First-principles data

hybrid DFT (HSE06) gives monoclinic palladous bromide in P21/c, no. 14 a calculated minimum direct band gap of 2.29 eV.

When Bi2MgO6 (P42/mnm) is measured, the optical gap is 1.8 eV (diffuse reflectance). hybrid DFT (HSE06) predicts that tetragonal magnesium bismuthate in P42/mnm, no. 136 has a calculated minimum direct band gap of 1.04 eV.

hybrid DFT (HSE06) gives monoclinic NaCoGeO4 in P2/m, no. 10 a calculated minimum direct band gap of 4.45 eV.

r2SCAN0 gives cubic Ba2Si5O12 in P213, no. 198 a calculated minimum direct band gap of 7.92 eV, a calculated band gap with SOC of 7.91 eV, a density of 4.67 g/cm3 and an E_compound − E_competing phases of 99 meV per atom.